Calculated properties

palladium ditelluride–1L zirconium trisulfide interface
functional: r2SCAN+rVV10 with HSE06 band edges
remark: this method failed a lab check: a barrier's change between two contacts, against spectra
Schottky barrier Φ$_{n}$: 0.253 eV
Schottky barrier Φ$_{p}$: 1.77 eV

PdIn/cadmium telluride (001) contact
functional: r2SCAN with HSE06 band edges
remark: this method failed a lab check: a barrier's change between two contacts on one III–V crystal; this method failed a lab check: a barrier's change between two nitrides or other such compounds on Si or Ge
Schottky barrier Φ$_{n}$: 0.387 eV
Schottky barrier Φ$_{p}$: 0.856 eV